Simulation summary

wurtzite GaN co-doped with Zn (8.33% of cation sites) and Zr (8.33% of cation sites), (0001) film at -2% biaxial strain, one quasi-random Ga40Zn4Zr4N48 cell by r2SCAN+rVV10 => average effective coordination number of N 4.0, mean bond length of nitrogen atoms 1.945 Å